DFT results

crystal, case, functional, remark, result
amorphous phase of In-Ga-Zn-O with 3:2:1 cation stoichiometry, "O atom (bonded to 2 In and 2 Zn; 3.93 Å from the defect) at an O vacancy holding two H (charge 0; as two H on metals; the missing O was bonded to 2 In, 1 Ga and 1 Zn; nearest metals Zn at 1.7 Å, Ga at 2.0 Å, In at 2.8 Å, In at 2.8 Å and In at 3.2 Å)", LAK on r2SCAN geometries, such values missed their lab check; a learned potential made the glass; includes a lasting rearrangement of the glass, electric quadrupole coupling constant C_Q of the O-17 nucleus -2.81 MHz
amorphous gallium zinc oxide with an atomic Ga:Zn ratio of 1:1, "O atom (bonded to 2 Ga and 1 Zn at 1.87 to 1.97 Å), non-defective cell, melt-quench realization 3", r2SCAN with semicore states, such values missed their lab check; a learned potential made the glass, electric quadrupole coupling constant C_Q of the O-17 nucleus 3.97 MHz
amorphous In-Ga-Zn oxide (In:Ga:Zn = 1:4:1), "O atom (bonded to 1 In and 2 Ga; 3.66 Å from the defect) at interstitial H (charge -1; as H on metal; nearest metals Ga at 1.6 Å, Ga at 1.8 Å, Zn at 2.8 Å, Ga at 3.1 Å and In at 3.2 Å)", r2SCAN, such values missed their lab check; a learned potential made the glass; usually not the lowest form at this charge, electric quadrupole coupling constant C_Q of the O-17 nucleus 5.48 MHz; η (EFG) 0.64
amorphous phase of In-Ga-Zn-O with 1:3:6 cation stoichiometry, "O atom (bonded to 4 Zn; 3.78 Å from the defect) at an O vacancy with one H 4.0 Å away (charge -1; as H on metal; the missing O was bonded to 2 Ga and 2 Zn; the metals nearest to the vacant site are Ga at 1.3 Å, Zn at 1.8 Å, Zn at 2.0 Å, Zn at 3.1 Å and Ga at 3.6 Å)", HSE06 on r2SCAN geometries, "such values missed their lab check; a learned potential made the glass; metals trap two of the electrons, and in HSE06 such forms are almost never as stable as charge +1; includes a lasting rearrangement of the glass", electric quadrupole coupling constant C_Q of the O-17 nucleus 1.91 MHz
amorphous indium zinc oxide with an atomic In:Zn ratio of 2:1, "O atom (bonded to 2 In and 2 Zn at 1.97 to 2.23 Å), non-defective cell, melt-quench realization 5", r2SCAN with semicore states, such values missed their lab check; a learned potential made the glass, electric quadrupole coupling constant C_Q of the O-17 nucleus -2.10 MHz
amorphous indium gallium oxide with an atomic In:Ga ratio of 1:1, "O atom (bonded to 3 In and 1 Ga; to 2 In and 1 Ga without the defect; 2.74 Å from the defect) at interstitial H (charge -1; as H on metal; nearest metals In at 1.8 Å, In at 2.0 Å, Ga at 3.1 Å, Ga at 3.5 Å and Ga at 3.7 Å)", HSE06 on r2SCAN geometries, such values missed their lab check; a learned potential made the glass; usually not the lowest form at this charge, electric quadrupole coupling constant C_Q of the O-17 nucleus 2.61 MHz
amorphous indium gallium oxide with an atomic In:Ga ratio of 3:1, "O atom (bonded to 3 In; 3.29 Å from the defect) at an O vacancy (charge +2; the missing O was bonded to 2 In and 1 Ga; nearest metals Ga at 2.1 Å, In at 2.5 Å, In at 2.7 Å, In at 3.1 Å and In at 3.2 Å)", r2SCAN, such values missed their lab check; a learned potential made the glass, electric quadrupole coupling constant C_Q of the O-17 nucleus 2.99 MHz; η (EFG) 0.43
amorphous indium gallium oxide with an atomic In:Ga ratio of 2:1, "O atom (bonded to 4 In; to 4 In and 1 Ga without the defect; 3.95 Å from the defect) at interstitial H (charge -1; as a hydroxyl; nearest metals In at 2.4 Å, In at 2.5 Å, In at 2.5 Å, In at 2.6 Å and Ga at 3.0 Å)", HSE06 on r2SCAN geometries, "such values missed their lab check; a learned potential made the glass; metals trap two of the electrons, and in HSE06 such forms are almost never as stable as charge +1; includes a lasting rearrangement of the glass; the sign means little, as η is near 1", electric quadrupole coupling constant C_Q of the O-17 nucleus -1.41 MHz
am-In₂O₃, "O atom (bonded to 4 In at 2.16 to 2.26 Å), non-defective cell, melt-quench realization 6", r2SCAN with semicore states, such values missed their lab check; a learned potential made the glass, electric quadrupole coupling constant C_Q of the O-17 nucleus 0.92 MHz
amorphous phase of In-Ga-Zn-O with 2:3:1 cation stoichiometry, "O atom (bonded to 2 In, 1 Ga and 1 Zn; 2.94 Å from the defect) at interstitial H (charge +1; as a hydroxyl; nearest metals Ga at 2.3 Å, Ga at 2.6 Å, In at 2.6 Å, In at 3.0 Å and Ga at 3.0 Å)", r2SCAN, such values missed their lab check; a learned potential made the glass, electric quadrupole coupling constant C_Q of the O-17 nucleus -2.29 MHz; η (EFG) 0.83
amorphous Ga-Zn oxide (Ga:Zn = 1:2), "O atom (bonded to 2 Ga and 2 Zn; 2.79 Å from the defect) at an O vacancy holding one H (charge -1; as H on metal; the missing O was bonded to 2 Ga and 1 Zn; nearest metals Zn at 1.8 Å, Ga at 1.9 Å, Ga at 2.1 Å, Zn at 2.7 Å and Ga at 3.4 Å)", HSE06 on r2SCAN geometries, "such values missed their lab check; a learned potential made the glass; metals trap two of the electrons, and in HSE06 such forms are almost never as stable as charge +1", electric quadrupole coupling constant C_Q of the O-17 nucleus 2.45 MHz
amorphous phase of In-Ga-Zn-O with 1:2:1 cation stoichiometry, "O atom (bonded to 1 In, 1 Ga and 1 Zn; 3.60 Å from the defect) at interstitial H (charge +1; as a hydroxyl; nearest metals Ga at 2.4 Å, Ga at 2.5 Å, In at 2.6 Å, Ga at 2.7 Å and In at 3.0 Å)", r2SCAN, such values missed their lab check; a learned potential made the glass, electric quadrupole coupling constant C_Q of the O-17 nucleus 5.41 MHz; η (EFG) 0.28